Computed values

Within r2SCAN+rVV10, the reaction O-GaEt2* + N2H4 → O-GaEt(NHNH2)* + C2H6 (co-reactant's ligand exchange; following O-H* + GaEt3 → O-GaEt2* + C2H6; the grafted Ga is bonded to one O and one OH of the surface) on α-cristobalite SiO2(101) at a hydroxyl coverage of 4.9 nm⁻² (one OH per silanol Si) (1.63 nm² cell) is found to have a ZPE contribution to Ea (from the adsorbed state) of -0.12 eV, a zero-point correction to ETS − E(separated reactants) of -0.07 eV and a ΔE_ZPE of reaction, separated products minus separated reactants of -0.04 eV.